cubic Al3S4 (space group Fd-3m) by GGA-PBEsol (remark: without LO-TO splitting) → highest-frequency Γ mode without LO–TO splitting 397 cm^-1